Computed values

Within r²SCAN ΔSCF, a Ti atom (bonded to 5 N at 2.01 to 2.16 Å and 1 F at 2.21 Å; bonded to the added F; in the electrode's outer plane) at F on O's site (2.0 Å into the amorphous SiO2 from the electrode's outer plane) in a stack of TiN(001)/a-SiO2/TiN(001) stack with 1.7 extra O atoms per nm² (remark: atoms' shifts narrowly missed their lab check; one small model of the interface) is found to have a Fermi-level-referenced Ti 2p3/2 binding energy (calibrated with one measured line) of 455.38 eV and a Ti 2p core-electron binding energy (CEBE) minus its mean inside the electrode without the defect of 0.29 eV.
Within PBEsol on HSE06 geometries, a substitutional Fe atom in cubic diamond (carbon) (charge +1, spin 1/2, about D2d symmetry, nucleus: C with 4 C at 1.53 to 1.54 Å, 3.91 Å from the atom with the most spin, mean of 8 alike) (remark: not a gapped ground state in this method) is found to have an isotropic ¹³C hyperfine coupling constant of -0.32 MHz, an axial component b of the carbon-13 hyperfine tensor (A∥ = a + 2b) of -0.19 MHz and a Voronoi spin population of the atom of 0.000 electrons.
The band of the O-H stretch of hydrogen-bonded OH bonded to Ru and Si (one mode per cell) at the reacting site before the step O-H* + O-Ru(C5H5)* → (O)2Ru* + CpH (earlier: RuCp2 binds at O-H and loses Cp as CpH) on amorphous SiO2 with 4.1 OH per nm² (1.5 nm² cell) was studied in DFT-PBEsol (remark: such values missed their lab check in r2SCAN+rVV10; one small patch, and a learned potential made the glass), where its ν̃_harm equals 2921 1/cm.
Within DFT-PBEsol, the Co solute atom at the (111) surface of cubic Cu (copper) (Fm-3m, no. 225) (stepped (557) surface, no reconstruction, close-packed A steps separated by 12.4 Å terraces, one topmost-layer Cu replaced by Co every 7.6 Å along the bottom of the step) is found to have a height h above the ideal (unrelaxed) step edge of -2.07 angstrom, a lateral position relative to the bulk-terminated step edge (lower-terrace side positive) of 1.50 angstrom and a minimum Co-Cu distance of 2.48 angstrom.
Within PBEsol ΔSCF on r²SCAN+rVV10 geometries, a surface In atom (bonded to 5 O, and to N of the adsorbate; 1.1 Å below the adsorbate-free surface's top heavy atom; one of 2 alike) beside the adsorbed product of the step O-H* + Ti(NMe2)4 → O-Ti(NMe2)3* + HNMe2 on surface-hydroxylated bixbyite-structured In2O3(111) bearing 3.4 bridge-bonded OH per nm² (adsorption density 0.56 nm⁻²) (remark: its lab check passed, but had no case like this; the product may have lower forms) is found to have an In 3d5/2 binding energy shift relative to the substrate peak of -0.12 eV.
An O atom (bonded to 4 In; 3.87 Å from the defect) at interstitial H (charge +1; as a hydroxyl; nearest metals In at 2.5 Å, In at 2.6 Å, In at 2.8 Å, Ga at 2.8 Å and In at 3.1 Å) in amorphous oxide of In and Ga in the atomic ratio 2:1 was studied in LAK on r²SCAN geometries (remark: such values missed their lab check; a learned potential made the glass), where its ¹⁷O QCC (C_Q) equals -2.67 MHz.
La/W co-doped tetragonal ZrO2 (P42/nmc) with 12.5% La and 6.25% W on the cation sites (unstressed, disorder represented by a single Zr26La4W2O64 quasirandom cell) was studied in r²SCAN+rVV10 (remark: the tetragonal cell is distorted, and is tetragonal only on average), where its effective coordination number of O equals 3.0 and its mean bond length around O equals 2.132 angstrom.
An O atom (bonded to 2 In and 1 Ga; 3.57 Å from the defect) at interstitial H (charge -1; as a hydroxyl; nearest metals Zn at 2.5 Å, In at 2.6 Å, In at 2.7 Å, In at 2.7 Å and In at 2.7 Å) in amorphous phase of InGaZnO4 (3 K/ps quench) was studied in DFT-r2SCAN (remark: not checked against measurements; a learned potential made the glass; metals trap two of the electrons, and in HSE06 such forms are almost never as stable as charge +1; includes a lasting rearrangement of the glass; without the cell's charged background, about 0.2 eV higher per unit of positive charge; with the core hole its sign may differ), where its initial-state contribution to the O 1s binding energy shift from the average over O atoms in the defect-free film equals -0.20 eV and its defect-induced initial-state shift in the O 1s binding energy of the same atom equals -0.04 eV.
Within HISS, a W atom occupying a Ti lattice site in rutile titanium dioxide (spin-polarized, total moment 0 μB at charge state +2 and 1 μB at charge state +1) (remark: depends on the cell's size; from an extrapolated curve; such barriers missed their lab check, and real ones can be far lower) is found to have a ΔEb for electron capture, q = +2 (classical, from potential energy curves along the configuration coordinate) of 0.03 eV and a Marcus barrier for electron capture in charge state +2 of 0.03 eV.
An O atom (bonded to 1 In and 2 Zn; 2.97 Å from the defect) at an O vacancy holding one H (charge +1; as H on metal; the missing O was bonded to 1 Ga and 3 Zn; nearest metals Zn at 1.8 Å, Zn at 2.0 Å, Zn at 2.3 Å, Ga at 2.9 Å and Zn at 3.4 Å) in amorphous In-Ga-Zn oxide (In:Ga:Zn = 2:1:3) was studied in DFT-r2SCAN (remark: not checked against measurements; a learned potential made the glass; without the cell's charged background, about 0.2 eV higher per unit of positive charge; with the core hole its sign may differ), where its initial-state contribution to the O 1s binding energy shift from the average over O atoms in the defect-free film equals -0.35 eV and its defect-induced initial-state shift in the O 1s binding energy of the same atom equals -0.15 eV.
Within harmonic transition-state theory on RPBE//rev-vdW-DF2, the conversion of adsorbed HCOOH to adsorbed HCOO plus adsorbed hydrogen on Ru(0001) covered beforehand by 1.3 hfac per nm² (1.59 nm² cell, hfac: hexafluoroacetylacetonate) is found to have a 300 °C reverse rate constant per site at unit coverages, log10(k/s⁻¹) of 3.7.
Within HSE06 ΔSCF on r²SCAN+rVV10 geometries, a surface O atom (bonded to 2 H and Ta; donating an H bond to O; 2.0 Å below the adsorbate-free surface's top heavy atom) beside reacted SiH2Cl2 (split into ClH2Si (on O) and Cl (on Ta)) on a-Ta2O5 functionalized with OH at 4.7 groups/nm² (adsorption density 0.79 nm⁻²) (remark: its lab check passed, but had no case like this; one small patch, and a learned potential made the glass; the surface is metastable, as it has a lower form; other products may be lower) is found to have an O 1s binding energy (referenced to the vacuum level of the adsorbate-free surface, calibrated to one measured line) of 539.17 eV and an O 1s binding energy shift relative to the substrate peak of 3.86 eV.
AlN in the flat-layer P6_3/mmc-type hexagonal structure (planarity imposed), with Ca on 8.33% and Ti on 8.33% of cation sites (epitaxial constraint: wurtzite-phase (0001), biaxial strain -3%, single quasirandom configuration, Al40Ca4Ti4N48) was studied in r²SCAN+rVV10, where its effective coordination number of N equals 3.1 and its mean bond length around N equals 1.789 angstrom.
Within r²SCAN-D4/SMD//B3LYP-D4, the Si(OH)F2-OSi(OH)3 + OH⁻ + N(CH3)4⁺ reaction (aqueous, Si-O cleavage, SiO2 cluster model) (3 extra explicit H2O, [preassociated etchant] = 1 M, associative mechanism) (remark: this method missed its lab check; the change with temperature is unreliable) is found to have a log10(k_Eyring/s⁻¹) per bond at 80 °C with 1 mol/L pre-associated etchant of 3.2.
Within r²SCAN ΔSCF on HSE06 geometries, a Si atom (bonded to 3 C at 1.84 to 1.85 Å; 2.2 Å from the defect's centre; 1.2 Å into the 4H-SiC from the interface at the Si face (0001) of 4H-SiC) at an O vacancy with added F (charge 0; spin moment 1 μB; 1.0 Å into the amorphous SiO2 from the interface at the Si face (0001) of 4H-SiC) in a stack of SiO2 on the {0001} faces of 4H-SiC (remark: atoms' shifts narrowly missed their lab check; one small model of the interface; the mean of any spin-split line; the frozen core made Si's shifts 12% too large in test molecules) is found to have a XPS binding-energy shift of Si 2p from the same atom's defect-free value of -0.74 eV.
the ligand exchange Zr(N(CH3)2)4 + BH3 → ZrH(N(CH3)2)3 + BH2N(CH3)2 in the gas phase was studied in ωB97M-V//ωB97X-D3(BJ) (remark: not checked against measurements), where its H(products) − H(reactants) at 298 K equals -77.1 kJ/mol, its Gibbs free energy of the products relative to the reactants at 100 °C and 1 bar equals -79.1 kJ/mol, its Gibbs free energy of the products relative to the reactants at 200 °C and 1 bar equals -80.9 kJ/mol, its Gibbs free energy of the products relative to the reactants at 300 °C and 1 bar equals -83.0 kJ/mol and its Gibbs free energy of the products relative to the reactants at 400 °C and 1 bar equals -85.3 kJ/mol.